First-principles data

| Formula | Case | Functional | Remark | Ground-state QTAIM charge of C [e] | Final-state Bader charge of C, including the core-hole charge [e] | Screening electrons gained by the adsorbate with the core hole (Bader count, which overstates charge transfer) | Peak-to-peak variation of the initial-state carbon 1s shift among like atoms [eV] |
|---|---|---|---|---|---|---|---|
| α-cristobalite SiO2(101) with 4.9 single silanols per nm² | C atom (in C7H12NOZr; bonded to H, 2 C and Zr; one of 5 alike) of the adsorbed product of the step O-Zr(C5H5)(NMe2)2* + H2O → O-Zr(C5H5)(NMe2)(OH)* + HNMe2 (earlier: ZrCp(NMe2)3 binds at O-H and loses NMe2 as HNMe2), coverage 0.61 per nm² | r²SCAN on r²SCAN+rVV10 geometries | the product may have lower forms | -0.16 | -1.27 | 0.09 | 0.11 |